{"compound": "second intermediate in the aqueous cleavage of the Si-Si bond of Si(SiH3)(SnH3)(OH)-SiH3 (a cluster model of SiGeSn) by HF2⁻", "system": "3 further explicit waters, etchant at 1 mol/L, associative path; at this point: with the bond broken and a new group on the center", "method": "ωB97M-V/SMD//B3LYP-D4", "intrinsic atomic orbital partial charge on the central silicon atom [e]": 1.05, "IAO charge on the leaving Si [e]": -0.27, "Wiberg bond index of the newly formed Si–F bond": 0.59}
{"compound": "second intermediate in the aqueous oxidation of the Si-P bond of Si(OH)3-PH2 (a cluster model of phosphorus-doped silicon) by HO2⁻", "system": "3 further explicit waters, etchant at 1 mol/L, multistep oxidation; at this point: with the bond broken and a new group on the center", "method": "ωB97M-V/SMD//B3LYP-D4", "intrinsic atomic orbital partial charge on the central silicon atom [e]": 1.94, "IAO charge on the leaving P [e]": -0.64}